Relaxed structures from a DFT study of the reaction Si-C + H2S → Si-SH + H-C of one molecule with one Si-C bond in hydrogenated amorphous silicon carbide (SiC:H) with 42% H (modelled as Si40C44H60)

They can include metastable forms, forms that only their symmetry keeps from distorting, and reference structures, such as a clean host or a free molecule. Many lattices were held, and may come from another functional. Learned potentials proposed many of the starting structures, and made any amorphous part.

A cell of the film with the gas or its products, at a minimum along the reaction's path (44 C, 62 H, 1 S and 40 Si atoms), relaxed in r2SCAN+rVV10:
147
Lattice="10.943 0.0954 0.0464 0.0958 11.2304 -0.11 0.0471 -0.1086 11.5707" pbc="T T T"
H 4.697 2.161 0.05
Si 9.559 3.145 0.097
C 7.838 3.998 0.104
Si 8.357 5.788 0.093
H 0.712 7.361 0.053
H 7.143 7.94 0.145
H 7.872 10.919 0.128
H 3.041 1.13 0.204
C 6.855 6.884 0.25
H 5.581 11.059 0.261
Si 3.989 4.413 0.368
H 10.039 9.73 0.444
C 10.829 10.474 0.599
Si 1.558 9.559 0.735
Si 3.062 6.948 0.829
C 1.37 7.71 0.854
H 2.724 3.896 0.96
H 10.555 5.954 1.194
C 4.471 8.137 1.17
C 6.916 1.827 1.526
H 10.588 11.045 1.505
H 5.952 1.305 1.584
C 9.523 5.925 1.561
Si 6.849 3.742 1.707
C 5.287 4.873 1.685
Si 5.785 6.801 1.749
H 0.914 7.407 1.8
H 0.195 2.745 1.929
C 10.049 2.948 1.9
H 3.05 6.029 1.975
H 2.862 11.228 1.992
H 9.347 6.882 2.051
C 2.479 10.223 2.217
H 7.477 1.432 2.387
H 9.604 2.067 2.38
H 4.829 4.582 2.638
Si 3.851 9.042 2.664
Si 9.441 4.507 2.784
H 10.168 8.531 2.772
H 2.936 4.435 3.131
H 7.628 7.662 3.057
H 1.817 10.332 3.085
C 7.674 4.25 3.342
H 4.633 1.135 3.427
S 1.613 4.469 3.36
C 6.667 7.237 3.4
H 3.161 7.904 3.383
C 10.398 8.231 3.798
H 9.312 0.2 3.867
H 10.217 7.162 3.917
H 0.534 8.3 3.898
C 4.973 9.722 3.944
H 7.704 3.348 3.981
H 10.26 4.786 3.995
H 4.571 5.62 4.037
H 0.143 10.917 4.005
H 1.729 5.585 4.103
H 2.175 1.501 4.195
H 7.51 0.486 4.44
H 5.242 2.786 4.379
Si 6.956 5.683 4.394
Si 5.079 0.26 4.539
C 10.097 11.06 4.525
Si 6.189 8.556 4.709
C 5.134 5.404 4.955
Si 9.589 9.345 5.043
C 6.768 0.671 5.223
H 2.609 3.688 5.238
H 9.191 5.85 5.24
H 2.455 9.071 5.315
H 2.865 6.709 5.449
H 6.832 1.731 5.48
Si 4.928 3.657 5.53
C 7.758 9.179 5.535
Si 3.861 9.544 5.49
H 9.815 2.337 5.647
Si 2.495 1.439 5.652
C 8.245 6.001 5.781
C 3.823 0.167 5.952
Si 10.136 0.959 6.113
C 3.127 3.192 6.09
H 0.262 4.284 6.149
H 0.918 5.916 6.092
Si 4.187 6.524 6.13
H 1.298 10.868 6.147
C 4.986 8.198 6.259
Si 7.397 10.795 6.545
C 1.025 0.691 6.555
C 0.775 5.049 6.745
Si 8.39 7.767 6.66
C 10.086 8.709 6.749
H 11.028 8.155 6.798
C 6.243 3.712 6.863
Si 7.916 4.604 7.088
H 6.474 2.708 7.229
H 9.976 3.132 7.449
Si 2.397 4.364 7.415
C 8.93 0.333 7.486
H 5.287 1.672 7.549
Si 4.507 0.443 7.635
H 0.108 5.349 7.56
C 3.793 5.614 7.722
C 5.969 10.442 7.848
C 9.08 3.339 8.042
H 1.362 7.168 8.026
Si 5.727 8.546 7.978
H 2.79 9.492 8.08
Si 9.908 10.035 8.129
Si 5.112 4.357 8.232
C 7.455 7.811 8.294
Si 1.349 0.697 8.383
H 0.515 1.821 8.85
Si 7.726 6.015 8.849
Si 8.657 1.669 8.895
H 9.475 3.95 8.862
C 3.201 0.917 8.968
C 1.674 7.377 9.053
C 0.494 10.478 9.055
C 2.14 3.742 9.177
Si 1.864 9.221 9.248
Si 3.401 6.641 9.252
Si 3.725 2.755 9.385
H 1.215 3.208 9.369
C 6.27 4.985 9.531
C 4.841 7.842 9.517
Si 8.179 9.203 9.452
Si 6.535 10.956 9.537
H 0.947 6.897 9.713
C 7.013 1.534 9.817
H 2.109 4.636 9.807
H 9.999 5.39 9.796
C 9.19 6.086 10.026
H 9.614 7.094 10.011
Si 6.521 3.326 10.435
Si 5.572 6.374 10.524
Si 3.438 0.102 10.669
C 9.502 1.464 10.665
Si 10.908 0.276 10.825
H 8.624 8.7 10.774
C 2.708 9.671 10.816
C 5.261 10.626 10.852
H 1.177 1.014 11.04
C 4.759 2.928 10.968
C 3.785 5.866 10.957
Si 4.459 8.941 11.025
H 10.62 3.962 11.101
Si 7.834 1.031 11.486

A cell of the film with the gas or its products, at a minimum along the reaction's path (44 C, 62 H, 1 S and 40 Si atoms), relaxed in r2SCAN+rVV10:
147
Lattice="10.943 0.0954 0.0464 0.0958 11.2304 -0.11 0.0471 -0.1086 11.5707" pbc="T T T"
H 0.863 7.269 -0.011
H 7.982 10.817 0.05
H 4.843 2.014 0.058
Si 9.705 3.059 0.079
C 7.973 3.891 0.121
Si 8.474 5.687 0.116
H 3.161 1.004 0.232
H 7.218 7.813 0.189
C 6.956 6.753 0.297
H 5.707 10.944 0.293
Si 4.113 4.256 0.43
H 10.178 9.671 0.454
C 10.987 10.39 0.624
C 1.48 7.586 0.834
Si 1.692 9.438 0.758
Si 3.159 6.789 0.883
H 2.865 3.747 1.076
H 10.686 5.845 1.139
C 4.568 7.979 1.224
H 10.763 10.958 1.534
C 7.092 1.714 1.55
C 9.672 5.839 1.556
H 6.149 1.162 1.665
Si 7.009 3.628 1.737
C 5.419 4.725 1.733
H 0.981 7.233 1.737
H 0.439 2.803 1.84
Si 5.893 6.65 1.801
H 8.517 8.87 1.828
C 10.283 2.909 1.858
H 3.059 5.858 2.043
H 8.685 10.599 2.027
H 2.976 11.087 2.047
H 9.549 6.797 2.07
C 2.59 10.081 2.259
H 7.705 1.357 2.392
H 9.944 1.993 2.355
C 8.295 9.701 2.504
H 7.205 9.801 2.551
H 4.938 4.422 2.671
Si 3.947 8.89 2.715
Si 9.646 4.431 2.791
H 10.949 8.498 2.81
H 7.729 7.472 3.113
H 1.914 10.175 3.119
H 4.762 0.987 3.447
C 7.871 4.136 3.365
H 3.252 7.764 3.438
C 6.76 7.082 3.454
H 9.519 0.658 3.875
H 10.575 4.695 3.925
H 0.123 10.851 3.938
H 7.911 3.229 3.996
S 10.674 8.048 4.045
C 5.073 9.575 3.991
H 4.696 5.472 4.066
H 2.249 1.338 4.185
Si 9.108 9.541 4.194
H 5.393 2.653 4.389
Si 7.089 5.538 4.43
C 10.074 11.135 4.417
H 7.608 0.481 4.481
Si 5.187 0.117 4.572
Si 6.264 8.393 4.769
C 5.264 5.262 4.983
H 2.734 3.597 5.164
H 9.32 5.745 5.243
C 6.862 0.558 5.279
H 2.547 8.933 5.361
Si 5.051 3.52 5.535
H 2.988 6.55 5.453
C 7.872 9.07 5.535
Si 3.95 9.408 5.529
Si 2.585 1.295 5.639
H 6.869 1.607 5.579
H 9.952 2.208 5.803
C 8.382 5.887 5.8
C 3.922 0.04 5.971
C 3.211 3.078 6.026
H 1.061 5.714 5.969
H 1.427 10.69 6.142
Si 10.245 0.792 6.155
H 0.379 4.105 6.16
Si 4.295 6.378 6.151
C 5.078 8.06 6.302
H 11.023 8.38 6.426
C 1.138 0.508 6.557
Si 8.539 7.679 6.644
Si 7.515 10.659 6.575
C 0.899 4.909 6.695
C 6.358 3.584 6.886
Si 8.036 4.491 7.105
C 10.242 8.315 7.19
H 6.602 2.589 7.269
Si 2.504 4.235 7.398
C 9.058 0.154 7.521
H 10.123 3.074 7.543
H 0.225 5.275 7.477
H 5.387 1.552 7.552
Si 4.615 0.318 7.651
C 3.905 5.473 7.746
H 10.595 7.589 7.935
C 6.071 10.317 7.871
H 1.582 7.077 8.003
Si 5.829 8.415 8.013
C 9.182 3.224 8.081
H 2.919 9.379 8.119
Si 5.229 4.23 8.252
C 7.56 7.713 8.28
Si 10.017 9.892 8.252
Si 1.469 0.551 8.389
H 0.632 1.688 8.816
Si 8.781 1.537 8.908
H 9.497 3.822 8.945
Si 7.828 5.919 8.853
C 3.317 0.785 8.99
C 1.819 7.25 9.057
C 0.626 10.358 9.111
C 2.252 3.603 9.162
Si 3.523 6.492 9.293
Si 1.995 9.094 9.284
Si 3.842 2.627 9.404
H 1.33 3.067 9.363
C 6.384 4.87 9.55
Si 8.25 9.084 9.507
C 4.957 7.701 9.563
Si 6.639 10.835 9.564
H 1.05 6.749 9.651
C 7.132 1.42 9.828
H 2.213 4.505 9.78
H 10.103 5.317 9.799
C 9.286 6 10.04
H 9.699 7.012 10.043
Si 6.643 3.214 10.454
Si 5.681 6.232 10.571
Si 3.56 -0.025 10.699
C 9.637 1.359 10.674
Si 0.116 0.098 10.807
H 8.648 8.575 10.842
C 2.838 9.542 10.849
C 5.378 10.495 10.891
H 1.315 0.951 11.05
C 4.879 2.795 10.994
H 10.73 3.877 11.025
C 3.893 5.711 11.011
Si 4.575 8.802 11.07
Si 7.969 0.935 11.483

A cell of the film after the reaction (44 C, 62 H, 1 S and 40 Si atoms), relaxed in r2SCAN+rVV10:
147
Lattice="10.943 0.0954 0.0464 0.0958 11.2304 -0.11 0.0471 -0.1086 11.5707" pbc="T T T"
H 4.833 2.018 0.047
H 0.833 7.282 0.001
H 7.984 10.82 0.038
Si 9.695 3.065 0.066
C 7.961 3.893 0.11
Si 8.461 5.688 0.104
H 3.156 1.011 0.215
H 7.204 7.814 0.182
C 6.943 6.753 0.288
H 5.707 10.945 0.28
Si 4.101 4.26 0.418
H 10.18 9.682 0.455
C 10.984 10.409 0.614
Si 1.682 9.448 0.747
C 1.464 7.604 0.834
Si 3.132 6.793 0.88
H 2.854 3.746 1.063
H 10.674 5.866 1.142
C 4.554 7.977 1.216
C 7.086 1.713 1.536
C 9.656 5.848 1.548
H 10.767 10.968 1.531
H 6.143 1.16 1.646
Si 6.997 3.627 1.725
C 5.407 4.724 1.723
H 0.424 2.8 1.835
C 10.268 2.915 1.847
Si 5.877 6.646 1.789
H 0.945 7.337 1.758
H 8.521 8.871 1.792
H 3.045 5.857 2.038
H 9.519 6.821 2.028
H 8.678 10.591 2.034
H 3.007 11.095 2.001
C 2.6 10.101 2.235
H 9.918 2.003 2.346
H 7.696 1.355 2.379
C 8.293 9.681 2.492
H 7.202 9.773 2.549
H 4.925 4.42 2.661
Si 3.941 8.898 2.702
Si 9.632 4.436 2.781
H 7.71 7.473 3.085
H 1.928 10.236 3.091
H 4.769 0.987 3.429
C 7.859 4.135 3.353
C 6.749 7.078 3.442
H 3.235 7.782 3.432
H 9.608 0.561 3.838
H 10.561 4.695 3.916
S 10.656 7.955 3.914
H 7.902 3.228 3.984
C 5.072 9.576 3.979
H 0.191 10.761 3.973
H 4.687 5.472 4.056
H 2.245 1.34 4.175
Si 9.129 9.49 4.168
H 5.386 2.652 4.383
Si 7.081 5.536 4.421
C 10.132 11.053 4.419
H 7.625 0.472 4.465
H 0.695 8.546 4.478
Si 5.195 0.12 4.555
Si 6.262 8.391 4.758
C 5.254 5.264 4.973
H 2.727 3.6 5.153
H 9.316 5.741 5.238
C 6.875 0.554 5.26
H 2.978 6.556 5.443
H 2.546 8.951 5.355
Si 5.044 3.522 5.527
C 7.874 9.059 5.516
Si 3.958 9.417 5.518
Si 2.585 1.299 5.629
H 6.885 1.603 5.561
H 9.946 2.162 5.735
C 8.374 5.883 5.79
C 3.928 0.048 5.956
C 3.204 3.082 6.016
H 1.043 5.712 5.958
Si 10.251 0.762 6.139
Si 4.286 6.381 6.141
H 1.444 10.688 6.148
H 0.37 4.101 6.151
C 5.07 8.062 6.291
H 11.029 8.326 6.466
C 1.144 0.507 6.551
Si 8.542 7.674 6.631
Si 7.519 10.651 6.558
C 0.889 4.907 6.685
C 6.35 3.587 6.876
Si 8.028 4.491 7.094
C 10.234 8.306 7.213
H 6.592 2.592 7.259
Si 2.495 4.238 7.388
C 9.056 0.15 7.508
H 5.39 1.553 7.543
H 10.092 3.03 7.457
H 0.214 5.272 7.467
Si 4.616 0.321 7.64
C 3.894 5.477 7.736
C 6.07 10.316 7.856
C 9.186 3.217 8.041
H 1.56 7.075 8.005
H 10.557 7.591 7.982
Si 5.824 8.416 8.003
H 2.906 9.379 8.104
Si 5.22 4.234 8.241
C 7.554 7.712 8.267
Si 10.012 9.894 8.252
Si 1.468 0.555 8.383
H 0.628 1.694 8.801
Si 7.819 5.919 8.843
Si 8.776 1.542 8.892
H 9.563 3.819 8.878
C 3.316 0.788 8.977
C 1.808 7.254 9.055
C 0.621 10.365 9.104
C 2.244 3.605 9.152
Si 3.511 6.496 9.285
Si 1.987 9.098 9.276
Si 3.835 2.63 9.393
H 1.322 3.07 9.355
C 6.373 4.873 9.54
Si 8.241 9.083 9.499
C 4.947 7.703 9.552
Si 6.635 10.835 9.552
H 1.045 6.758 9.661
C 7.127 1.421 9.813
H 2.207 4.508 9.77
H 10.089 5.311 9.793
C 9.275 5.998 10.03
H 9.692 7.008 10.034
Si 6.634 3.215 10.442
Si 5.668 6.235 10.562
Si 3.557 -0.022 10.687
C 9.631 1.368 10.658
Si 0.112 0.109 10.798
H 8.638 8.574 10.835
C 2.833 9.55 10.836
C 5.374 10.497 10.88
H 1.31 0.968 11.033
C 4.871 2.799 10.982
H 10.721 3.886 11.018
C 3.878 5.717 11.004
Si 4.565 8.804 11.06
Si 7.966 0.938 11.468

A cell of the film with the gas or its products, at a minimum along the reaction's path (44 C, 62 H, 1 S and 40 Si atoms), relaxed in r2SCAN+rVV10:
147
Lattice="11.4474 0.0899 0.2457 0.0923 10.924 -0.1013 0.2457 -0.1011 11.2469" pbc="T T T"
H 2.965 6.22 0.005
C 1.975 2.447 0.183
Si 3.11 0.931 0.274
H 2.865 9.445 0.373
H 6.333 9.378 0.369
C 2.207 10.325 0.416
C 3.431 5.373 0.526
H 5.425 0.508 1.015
C 9.54 5.004 1.016
Si 5.206 5.84 0.992
C 8.658 8.041 0.981
Si 10.514 8.624 0.983
C 10.634 2.011 1.055
H 7.408 2.699 1.065
H 10.547 5.398 1.215
H 4.942 7.271 1.226
H 11.325 7.443 1.391
Si 9.588 0.507 1.535
C 4.529 0.898 1.515
H 2.953 5.351 1.518
Si 0.789 2.449 1.694
H 5.388 3.643 1.832
H 4.785 1.861 1.961
H 9.087 4.806 2.001
Si 1.254 10.306 2.015
H 1.992 7.989 2.115
H 7.107 9.95 2.157
C 10.831 10.066 2.156
H 4.301 0.203 2.333
H 7.288 1.028 2.385
H 0.741 3.782 2.356
C 5.623 4.585 2.354
H 6.71 4.554 2.511
H 5.47 8.071 2.652
Si 7.737 8.716 2.657
C 8.289 1.101 2.825
H 6.482 6.663 2.828
C 2.12 8.832 2.809
H 3.193 9.057 2.847
C 1.349 1.1 2.858
H 8.512 2.169 2.929
H 2.403 1.291 3.096
C 6.302 7.661 3.228
H 10.72 7.84 3.505
H 8.641 6.141 3.639
H 0.826 1.17 3.814
H 3.389 5.105 3.769
H 1.82 8.5 3.799
Si 10.458 9.259 3.833
H 4.407 2.037 4
Si 4.747 4.527 4.011
H 7.905 3.508 4.066
H 10.612 4.328 4.129
H 0.797 6.807 4.052
C 8.664 9.353 4.195
Si 8.304 0.391 4.578
H 10.589 1.462 4.583
H 5.276 9.788 4.617
C 8.772 6.229 4.726
C 4.593 2.795 4.769
Si 5.616 7.353 4.948
C 0.438 6.476 5.025
H 4.199 7.835 5.034
H 0.864 9.87 5.026
C 7.736 3.483 5.148
H 3.796 0.301 5.217
Si 10.466 5.394 5.173
C 5.623 5.55 5.305
C 9.864 1.327 5.392
H 1.994 2.315 5.442
H 3.151 9.451 5.398
S 2.685 10.712 5.416
H 1.232 5.901 5.504
Si 8.466 7.924 5.482
C 11.312 9.592 5.504
Si 7.443 5.245 5.614
Si 6.194 2.499 5.688
C 6.781 0.703 5.793
H 2.756 5.237 5.826
Si 5.967 9.94 5.932
Si 3.223 2.801 6.125
Si 9.247 2.974 6.134
C 6.73 8.175 6.191
H 8.249 9.93 6.283
Si 11.375 7.959 6.441
Si 10.435 10.905 6.527
C 3.117 4.579 6.617
C 10.3 4.517 6.829
Si 4.883 4.99 6.961
C 9.613 7.694 6.99
C 8.776 10.366 7.116
H 0.905 2.729 7.324
C 5.804 3.356 7.37
H 4.351 8.903 7.393
Si 7.586 0.885 7.502
H 2.515 4.724 7.513
C 7.667 5.631 7.494
H 1.726 6.878 7.505
C 4.92 9.835 7.458
H 4.199 10.634 7.595
C 8.524 2.488 7.705
C 0.994 7.665 7.724
C 3.444 1.91 7.823
Si 9.419 6.003 7.807
H 2.933 0.95 7.875
Si 6.65 7.229 7.89
H 1.581 8.575 7.915
Si 11.501 3.882 8.148
H 4.089 7.036 8.076
H 0.457 0.596 8.242
Si 7.363 3.909 8.182
C 4.984 6.412 8.202
Si 8.936 8.94 8.218
H 0.878 4.936 8.337
C 10.867 0.364 8.384
H 2.815 2.573 8.442
Si 5.139 2.171 8.672
Si 9.743 1.801 8.907
C 6.51 0.772 9.044
Si 5.969 9.916 9
H 2.124 10.086 8.955
H 4.926 6.011 9.222
C 7.344 8.562 9.153
H 2.751 4.241 9.508
Si 11.628 7.364 9.637
C 9.972 6.287 9.654
Si 10.25 10.052 9.656
C 10.891 3.003 9.767
H 10.468 5.333 9.903
H 1.153 6.431 10.15
H 5.057 9.635 10.136
H 3.929 0.688 10.161
H 6.662 6.333 10.246
Si 1.343 10.232 10.214
Si 8.016 1.131 10.275
C 5.09 3.074 10.334
Si 6.84 3.912 10.405
Si 0.607 1.697 10.527
C 11.466 8.994 10.55
Si 3.365 3.741 10.765
Si 7.914 9.04 11.018
C 8.993 10.634 11.037
H 5.282 2.268 11.054
C 6.965 5.67 11.069
C 8.011 2.725 11.28
Si 8.819 6.236 11.343
Si 9.861 3.239 11.412

A cell of the film after the reaction (44 C, 62 H, 1 S and 40 Si atoms), relaxed in r2SCAN+rVV10:
147
Lattice="11.4474 0.0899 0.2457 0.0923 10.924 -0.1013 0.2457 -0.1011 11.2469" pbc="T T T"
Si 8.544 6.428 0.129
C 1.968 2.528 0.201
Si 9.611 3.444 0.195
Si 3.108 1.016 0.267
H 2.848 9.534 0.382
H 6.33 9.48 0.441
C 2.2 10.421 0.404
C 3.394 5.447 0.498
H 5.448 0.659 0.989
C 9.526 5.106 1.048
Si 5.163 5.877 1
C 8.651 8.134 1.028
Si 10.505 8.72 1.023
C 10.633 2.113 1.089
H 7.398 2.818 1.081
H 10.528 5.51 1.245
H 4.9 7.307 1.221
H 11.315 7.546 1.446
C 4.53 0.975 1.501
H 2.885 5.441 1.476
Si 9.578 0.613 1.569
Si 0.8 2.54 1.727
H 5.445 3.65 1.704
H 4.731 1.921 2.005
H 9.076 4.904 2.034
Si 1.24 10.42 1.994
H 1.988 8.118 2.095
H 7.184 10.087 2.211
C 10.825 10.178 2.179
H 4.332 0.223 2.276
C 5.592 4.556 2.309
H 7.291 1.168 2.441
H 0.753 3.874 2.387
H 5.608 8.276 2.389
H 6.673 4.584 2.511
H 6.528 6.853 2.687
Si 7.777 8.84 2.722
C 2.077 8.965 2.788
C 1.37 1.182 2.891
C 8.297 1.211 2.872
H 3.143 9.195 2.887
H 8.546 2.273 2.986
H 2.427 1.364 3.126
C 6.263 7.822 3.145
H 4.003 6.646 3.205
H 8.625 6.297 3.638
H 10.788 7.972 3.567
H 3.262 4.712 3.689
H 0.842 1.235 3.847
H 1.73 8.65 3.763
Si 4.684 4.337 3.939
Si 10.526 9.39 3.888
H 4.518 1.816 4.078
H 7.888 3.575 4.082
H 10.562 4.438 4.14
H 0.783 6.859 4.087
C 8.723 9.456 4.249
Si 4.94 7.082 4.268
Si 8.321 0.483 4.623
H 10.595 1.568 4.631
C 8.715 6.345 4.732
H 5.153 9.936 4.713
C 4.626 2.657 4.769
C 0.393 6.555 5.059
H 2.601 7.159 5.082
C 7.712 3.58 5.164
C 5.503 5.546 5.168
Si 10.402 5.495 5.191
H 0.999 9.988 5.206
C 9.866 1.429 5.436
H 2.031 2.08 5.478
Si 8.478 8.036 5.521
S 3.479 8.082 5.505
Si 7.353 5.356 5.564
H 1.137 5.929 5.561
C 11.411 9.728 5.572
Si 6.212 2.539 5.718
H 2.631 5.062 5.728
H 6.121 7.707 5.698
C 6.808 0.769 5.841
Si 5.919 10.059 5.981
Si 3.245 2.673 6.101
Si 9.225 3.077 6.162
C 6.783 8.34 6.291
H 8.259 10.028 6.322
C 3.063 4.477 6.539
Si 11.389 8.058 6.492
Si 10.359 0.084 6.677
C 10.266 4.615 6.849
Si 4.797 5.04 6.877
C 9.622 7.79 7.02
C 8.795 10.446 7.157
H 0.859 2.811 7.325
C 5.772 3.436 7.358
H 2.448 4.603 7.429
Si 7.6 0.963 7.542
C 7.618 5.73 7.467
H 4.433 8.951 7.495
C 4.906 9.933 7.532
H 1.678 6.883 7.567
C 8.508 2.585 7.733
H 4.109 10.651 7.665
C 3.457 1.886 7.833
Si 9.377 6.094 7.811
C 0.984 7.704 7.784
H 2.951 0.928 7.946
Si 6.619 7.314 7.933
H 1.622 8.575 7.984
H 4.039 7.057 8.144
Si 7.325 4.009 8.173
Si 11.475 3.975 8.162
C 4.945 6.443 8.164
H 0.443 0.706 8.295
H 0.873 5.019 8.338
Si 8.927 9.021 8.262
C 10.857 0.467 8.433
H 2.804 2.577 8.395
Si 5.137 2.241 8.679
Si 9.73 1.906 8.939
H 2.076 10.168 8.949
C 6.522 0.871 9.081
H 4.963 5.952 9.149
Si 5.966 10.03 9.054
C 7.328 8.651 9.207
H 2.729 4.276 9.478
C 9.915 6.371 9.672
Si 11.584 7.434 9.68
Si 10.234 10.146 9.697
C 10.883 3.106 9.797
H 10.406 5.412 9.914
H 3.918 0.784 10.152
H 1.078 6.487 10.216
H 5.074 9.758 10.208
Si 1.321 10.319 10.222
Si 8.012 1.232 10.308
C 5.077 3.156 10.332
H 6.628 6.436 10.29
Si 6.828 4.007 10.403
Si 0.594 1.79 10.555
C 11.447 9.075 10.584
Si 3.344 3.812 10.75
H 5.27 2.355 11.057
C 6.938 5.754 11.095
Si 7.903 9.139 11.072
C 8.982 10.735 11.076
H 3.214 6.201 11.203
C 8.006 2.832 11.296

A cell of the film after the reaction (44 C, 62 H, 1 S and 40 Si atoms), relaxed in r2SCAN+rVV10:
147
Lattice="10.943 0.0954 0.0464 0.0958 11.2304 -0.11 0.0471 -0.1086 11.5707" pbc="T T T"
Si 7.831 1.054 0.061
Si 8.367 5.713 0.136
H 4.809 2.014 0.19
Si 9.578 3.09 0.162
C 7.857 3.922 0.188
H 0.733 7.257 0.161
H 7.125 7.85 0.16
C 6.856 6.794 0.303
H 7.911 10.834 0.279
H 3.069 1.005 0.355
H 5.584 10.883 0.41
Si 4.054 4.277 0.575
H 10.047 9.615 0.57
C 10.838 10.358 0.715
Si 1.569 9.441 0.85
Si 3.053 6.796 0.974
C 1.378 7.597 0.975
H 10.59 5.872 1.108
C 4.469 7.994 1.287
H 2.925 3.747 1.38
C 9.586 5.898 1.544
H 10.604 10.933 1.622
C 7.017 1.761 1.687
H 6.071 1.212 1.802
Si 6.928 3.681 1.825
C 5.381 4.808 1.821
Si 5.843 6.72 1.843
H 0.368 2.91 1.855
C 10.211 2.984 1.928
H 0.897 7.306 1.911
H 9.472 6.883 1.994
H 2.99 5.869 2.135
H 2.869 11.121 2.097
C 2.498 10.113 2.321
H 7.632 1.405 2.53
H 9.914 2.079 2.474
H 4.888 4.527 2.758
Si 9.557 4.522 2.806
Si 3.87 8.936 2.774
H 10.098 8.534 2.866
H 7.706 7.647 3.115
H 1.84 10.212 3.192
C 7.817 4.223 3.415
C 6.762 7.201 3.476
H 3.173 7.821 3.509
H 4.635 1.09 3.618
H 0.515 8.201 3.917
C 10.369 8.18 3.866
H 9.364 0.126 3.998
H 10.424 4.848 3.955
H 10.151 7.115 3.95
C 5.006 9.635 4.046
H 7.896 3.334 4.067
H 4.687 5.617 4.109
H 0.197 10.848 4.137
H 2.445 5.586 4.228
H 2.126 1.134 4.255
H 5.587 2.807 4.312
Si 7.073 5.642 4.461
H 7.542 0.393 4.579
H 1.08 4.561 4.647
Si 5.111 0.166 4.678
H 2.944 3.294 4.709
C 10.15 10.987 4.655
Si 6.269 8.503 4.805
C 1.742 5.348 5.028
C 5.252 5.368 5.017
H 1.127 6.234 5.22
Si 9.635 9.274 5.165
C 6.797 0.577 5.361
H 9.279 5.734 5.416
Si 5.074 3.579 5.463
H 3.136 6.934 5.511
H 2.523 8.966 5.476
H 6.862 1.637 5.611
Si 3.931 9.436 5.624
Si 2.544 1.271 5.681
C 3.259 3.043 5.743
C 7.816 9.113 5.658
H 9.86 2.255 5.772
C 8.307 5.907 5.903
C 3.871 0.048 6.105
Si 10.177 0.878 6.244
Si 4.35 6.515 6.209
H 1.338 10.793 6.287
C 5.132 8.163 6.384
H 0.075 4.104 6.539
Si 2.418 4.53 6.589
C 1.077 0.624 6.683
Si 7.428 10.707 6.684
Si 8.429 7.683 6.783
C 6.195 3.606 6.942
H 0.126 7.969 6.877
C 10.127 8.619 6.867
Si 7.856 4.507 7.191
H 6.45 2.602 7.284
C 0.781 4.177 7.373
H 9.797 2.971 7.499
C 8.959 0.243 7.612
H 5.274 1.611 7.737
C 3.73 5.491 7.683
Si 4.525 0.361 7.792
H 0.741 3.259 7.945
H 0.449 4.986 8.028
C 5.996 10.368 8.008
H 1.296 7.044 8.143
Si 5.763 8.466 8.115
C 8.968 3.223 8.156
H 2.796 9.375 8.19
Si 9.932 9.943 8.248
Si 5.008 4.236 8.289
C 7.477 7.73 8.418
Si 1.383 0.597 8.509
H 9.452 3.837 8.922
Si 7.671 5.916 8.931
Si 8.639 1.56 9.027
H 0.552 1.736 8.975
C 3.203 0.838 9.132
C 1.636 7.256 9.162
C 0.517 10.384 9.169
Si 3.339 6.455 9.316
Si 1.869 9.101 9.356
Si 3.728 2.659 9.614
C 6.208 4.859 9.597
C 4.803 7.685 9.595
Si 8.216 9.102 9.585
Si 6.559 10.845 9.701
H 9.963 5.267 9.819
H 0.917 6.79 9.84
C 7.025 1.415 9.979
H 1.101 2.707 9.978
H 9.598 6.975 10.007
C 9.166 5.973 10.053
S 1.927 3.726 10.267
Si 6.544 3.23 10.545
Si 5.539 6.239 10.618
Si 3.45 -0.025 10.818
C 9.534 1.375 10.778
Si 10.924 0.165 10.947
H 8.7 8.588 10.89
C 2.711 9.545 10.926
C 5.269 10.474 10.989
C 4.831 2.805 11.142
H 10.526 3.95 11.091
C 3.778 5.709 11.088
Si 4.446 8.787 11.126
H 1.208 0.869 11.183
